First-principles data

Formula	Symmetry	System	Theory	Remark	Result
gas-phase dissociation SiH2(vinyl) → SiH2 + C2H3	-	-	CCSD(T)//ωB97X-D3(BJ)	not checked against measurements	BDE(0 K) 3.16 eV
bare AlN(10-10)	-	band of the umbrella of CH3 bonded to Si (mixed with the umbrella of CH3 bonded to Al and Si; 2 modes per cell) at the reacting site after the step SiMe3(NMe2) → SiMe3* + NMe2*, 0.9 nm² cell	r2SCAN+rVV10	the product may have lower forms	intensity-weighted mean harmonic frequency 1263 1/cm
amorphous Al2O3 with 7.2 OH/nm²	-	reaction Mo(MeCp)(CO)2(NO) → Mo(MeCp)(CO)(NO)* + CO (Mo(MeCp)(CO)2(NO) = dicarbonyl(methylcyclopentadienyl)(nitrosyl)molybdenum) at a full inhibitor layer of (dimethylamino)trimethylsilane (bound by SiMe3(NMe2) + H* → SiC3H9* + C2H7N; 2.7 per nm²), 1.11 nm² surface unit cell	rev-vdW-DF2//r2SCAN+rVV10	not checked against measurements; an unconfirmed saddle; one patch of a glass that a learned potential made; the slab has a lower form	apparent barrier (transition state vs. separated reactants) 2.24 eV; barrier height measured from the adsorbed state 2.89 eV; change in transition-state energy on inhibition, inhibited minus uninhibited, most favourable site on each surface 1.90 eV
clean Si0.75Ge0.25(001)-2×1	-	band of the symmetric Si-Cl stretch of Cl bonded to Si (mixed with the Si-Si stretch of SiH bonded to two Cl and Si; one mode per cell) at the reacting site after the step SiH2Cl2(g) → SiHCl2* + H* (at the two atoms of one dimer (bare Si and bare Si)), 2.4 nm² supercell	rev-vdW-DF2	the product may have lower forms	avg. bond length (stretching bonds) 2.074 angstrom
hafnon (hafnium orthosilicate)	-	boron substituting for oxygen	G0W0 from r2SCAN + r2SCAN relaxation energies	an unsure finite-size correction; the host's gap may be too narrow; not converged with the cell's size; not checked against measurements	(+5/+3) defect level above the top of the valence band 2.93 eV
amorphous Si3N4 with 4.3 NH2 and 4.3 NH per nm²	-	C atom (bonded to 2 H and 2 C; one of 2 alike) of intact adsorbed butanal, coverage 0.86 per nm²	r2SCAN ΔSCF on r2SCAN+rVV10 geometries	not checked against measurements; one small patch, and a learned potential made the glass; the surface is metastable, as it has a lower form; at best metastable, as a reacted form is lower	core-level C 1s binding-energy shift (relative to C bonded to 2 H and 2 C in gaseous butanal, 1.52 and 1.52 Å from its heavy neighbours) -1.33 eV; initial-state part of the C 1s shift (relative to C bonded to 2 H and 2 C in gaseous butanal, 1.52 and 1.52 Å from its heavy neighbours) -0.26 eV; final-state (screening) part of the C 1s shift (relative to C bonded to 2 H and 2 C in gaseous butanal, 1.52 and 1.52 Å from its heavy neighbours) -1.07 eV
α-cristobalite SiO2(101) surface with 4.9 single silanol groups per nm²	-	band of the symmetric C-H stretch of CH2 bonded to two C (one mode per cell) at the reacting site after the step O-H* + Si(nPr)(OMe)3 → O-Si(nPr)(OMe)2* + MeOH, 1.6 nm² supercell	rev-vdW-DF2	such values missed their lab check in r2SCAN+rVV10; the product may have lower forms	vibrational frequency in the harmonic approximation 2936 1/cm
hydrogen interstitial defect in a-In-Zn-O, In/Zn = 5/1	-	S5 (174-atom structural model)	HSE06 (relaxed in HSE06) + transition-state theory with r2SCAN prefactors	a learned potential made the glass; the activation energy is too high, to judge by measurements	log10 of the defect diffusivity in cm²/s, charge +1, 100 °C -18.3; log10 of the defect diffusivity in cm²/s, charge +1, 200 °C -14.6; log10 of the defect diffusivity in cm²/s, charge +1, 300 °C -12.1; log10 of the defect diffusivity in cm²/s, charge +1, 400 °C -10.3
single Mo adatom on the Cu_0.75Ti_0.25 top layer of Cu(100)	-	-	GGA-PBEsol	not checked against measurements; the search for paths was incomplete; the adatom is metastable, as it's lower once it enters or rearranges the surface; a saddle lies slightly off the traced path; the added element's arrangement is assumed	lowest-barrier direction's hop activation energy 0.691 eV; activation barrier for atomic exchange between the adatom and the surface layer 0.194 eV
the gas-phase dissociative electron attachment e⁻ + Bi(SiH3)2 → Bi(SiH3) + SiH3⁻	-	-	B2GP-PLYP-D3(BJ)//ωB97X-D3(BJ)	not checked against measurements	thermochemical threshold at 0 K 0.76 eV
gas-phase dissociative electron attachment e⁻ + HfEtCl3 → HfCl3⁻ + C2H5	-	-	PBE0-D3(BJ)//ωB97X-D3(BJ)	not checked against measurements	thermochemical threshold at 0 K 1.90 eV
wurtzite cadmium(II) selenide	P6_3mc	sodium substituting for cadmium, dopant-favourable growth limit, (Δμ_Na, Δμ_Cd) = (-1.98, -1.42) eV with respect to the elements	r2SCAN+rVV10 with HSE06 band edges	not checked against measurements	formation energy in the +1 charge state with the Fermi level at the valence band maximum 1.64 eV; formation energy in the -1 charge state with the Fermi level at the valence band maximum 1.54 eV; formation energy with the Fermi level at midgap 0.75 eV